Calculated properties

## CdO (Fm$\bar{3}$m, #225), -1.6% equibiaxial strain in (001)
r2SCAN results
lowest q = 0 optical phonon frequency ν$_{opt}$ (minus sign if imaginary): 212.8 cm-1

## Ca$_{2}$LaNbO$_{6}$ (R$\bar{3}$, #148)
MACE-MPA-0+D3(BJ) (machine-learned potential) results
lowest q = 0 optical phonon frequency ν$_{opt}$ (minus sign if imaginary): 90.67 cm-1